First-principles data

NbMo₂ReS₈ (Pmm2, No. 25) by DFT (r2SCAN) => electronic density of states near the Fermi level (within about 0.4 eV) 0.361 states/eV per atom
Sr5AgO6 (C2/m), (010) surface, 10.5 Å film by DFT (r2SCAN) => surface energy σ 1.22 J/m^2
Ta₃Mo (Immm, No. 71), neutral vacant molybdenum site, supercell of 36 atoms by SOGGA => electronic density of states near the Fermi level (within about 0.4 eV) 0.961 states/eV per atom
MgPd₂As(0 0 1) (Cmcm, No. 63), 10.8 Å thick film by DFT (PBEsol) => electronic density of states near the Fermi level (within about 0.2 eV) 0.520 states/eV per atom
YbNi2P2 (Fmmm) by MACE-MPA-0 (machine-learned potential) => bulk modulus B 130 GPa
ordered PdGe₀.₅Si₀.₅(1 0 0) (P2₁, No. 4), 9.8 Å thick film by hybrid DFT (HSE06) (remark: doubtful: it includes the strain energy of another functional's geometry) => surface energy σ 0.68 J/m^2
Hf₃Te₂ (I4/mmm, No. 139) by hybrid DFT (HSE06) => electronic density of states near the Fermi level (within about 0.4 eV) 0.333 states/eV per atom
rhombohedral LaAlO₃, aluminum-site gallium, 1 of 8 replaced by revPBE0 => calculated widest band gap in the vicinity of the Fermi level 6.233 eV, calculated energy separation between the highest filled and lowest empty states 6.233 eV; vs experiment: undoped LaAlO3 (perovskite, R-3c): band gap = 5.6 eV
Y₄GeBiTe₂ (P2/m, No. 10) by DFT (PBEsol) => average volume per atom 28.0 Å3/atom
Cr4InGeC2 (P-6m2) by DFT (PBEsol) => electronic density of states near the Fermi level (within about 0.4 eV) 0.971 states/eV per atom
In₄AlP₂Sb₃ (Cm, No. 8) by EV93 => electron band mass 0.06 m_e
La₃GeS₂ (P3̄m1, No. 164), germanium-site bismuth, 1 of 4 replaced by AM05 => ΔE_sub -0.17 eV
K₂CdGeO₄(1 0 0) (I4̄, No. 82), 14.7 Å thick film by hybrid DFT (HSE06) => calculated smallest direct gap 3.599 eV
MnN (I4/m), (110) surface, 15.8 Å film by DFT (r2SCAN) => surface energy σ 0.97 J/m^2
Sr3Ag2Zn2P4 (P-3m1), neutral Ag vacancy, 33-atom cell by DFT (PBEsol) => avg. 1NN radial relaxation around the defect (+ outward, − inward) -0.021 Å, largest atomic shift in the host crystal 0.142 Å
Hf₄S₅Se₂Te (Cm, No. 8) by OFR2 (remark: doubtful: the average over energy may be far from the value at the Fermi level itself, and can even change the other way) => electronic density of states near the Fermi level (within about 0.4 eV) 0.129 states/eV per atom
IrNiSi4 (R-3m), Zn substituting for Si (4-fold site), 1 in 16 by rev-vdW-DF2 => electronic density of states near the Fermi level (within about 0.4 eV) 0.275 states/eV per atom
In₂SnS₅ (P1, No. 1), sulfur-site selenium (site 2 of 5), 1 of 20 replaced by DFT (PBEsol) => ΔE_sub 0.07 eV
PtAg₅ (P4/mmm, No. 123), neutral vacant silver site (site 3 of 3), supercell of 24 atoms by HSE12s => electronic density of states near the Fermi level (within about 0.4 eV) 0.267 states/eV per atom
VRh₂Pt (Ama2, No. 40) by r2SCAN+SOC (remark: doubtful: it includes the strain energy of another functional's geometry) => formation energy -0.46 eV per atom
RuCu₂Al₆ (P3̄m1, No. 164), copper-site silver, 1 of 8 replaced by WC => electronic density of states near the Fermi level (within about 0.4 eV) 0.379 states/eV per atom
Mg2CdZn2Se5 (I-4m2) by HISS => calculated smallest direct gap 2.844 eV
ordered GaTe₀.₅S₀.₅ (Cm, No. 8), gallium-site zinc (site 1 of 6), 1 of 18 replaced by HSE06+D3(BJ) (remark: doubtful) => total spin magnetic moment of the cell 0.500 μB, maximum spin magnetic moment on a single atom 0.081 μB
MoReSn2S8 (P-6m2), W substituting for Mo, 1 in 4 by rVV10 => electronic density of states near the Fermi level (within about 0.4 eV) 0.267 states/eV per atom
PtBr₂I₂ (P1̄, No. 2), platinum-site rhodium, 1 of 6 replaced by rVV10 => unit-cell parameter a 6.915 Å, b 7.003 Å, lattice constant c 7.012 Å, ⟨dNN⟩ (dopant site, 6-fold coordination) 2.651 Å, relative change in volume per atom -1.519 %
Cu₈In(1 0 0) (I4/mmm, No. 139), 11.6 Å thick film by r2SCAN+D3(BJ) => surface energy σ 2.13 J/m^2
ordered Cs₀.₅Rb₀.₅H (P4/mmm, No. 123), cesium-site potassium, 1 of 8 replaced by DFT (PBEsol) => ΔE_sub 0.15 eV
CaCu₈As₄(1 0 1) (I4/m, No. 87), 10.7 Å thick film by r2SCAN+rVV10 (remark: doubtful: it includes the strain energy of another functional's geometry) => surface energy σ 1.26 J/m^2
Zr₂N₂O (I4/mmm, No. 139), neutral zirconium interstitial, supercell of 25 atoms by r2SCAN+D3(BJ) (remark: doubtful: the moment doesn't fit the electron count, so bands are partly filled on this k-mesh) => calculated widest band gap in the vicinity of the Fermi level 1.496 eV, calculated energy separation between the highest filled and lowest empty states 0.000 eV
Au₃Ag₄Sn₂(0 0 1) (C2/m, No. 12), 16.7 Å thick film by hybrid DFT (HSE06) => work function 4.52 eV
AgCu₂ (P3̄m1, No. 164), silver-site cadmium, 1 of 9 replaced by DFT (r2SCAN) => unit-cell parameter a 2.732 Å, lattice constant c 6.365 Å, ⟨dNN⟩ (dopant site, 12-fold coordination) 2.739 Å, relative change in volume per atom 0.719 %
Al₈C₂S₇O (Cm, No. 8) by DFT (r2SCAN) (remark: doubtful: the cell and its end members may not have kept one structure) => energy relative to the composition-weighted average of Al₄CO₄ and Al₄CS₄ in their Cmc21 forms 79.95 meV/atom